Crystal	Case	Theory	Remark	Common logarithm of the fraction of sites occupied by the intact molecule at equilibrium at 250 °C, disregarding reactions
a-SiO$_2$ with an OH site density of 4.1 sites/nm²	tricarbonyl(2,3-dimethylbutadiene)ruthenium adsorbed on a full inhibitor layer of acetic acid (bound by AcOH + OH* → C2H3O2* + H2O; 3.4 per nm²), in-plane cell area 1.45 nm², pressure of the gas 10 Pa	transition-state theory on HSE06-D3(BJ)//r2SCAN+rVV10	not checked against measurements; one patch of a glass that a learned potential made; the slab has a lower form; with estimated vibrations	-7.8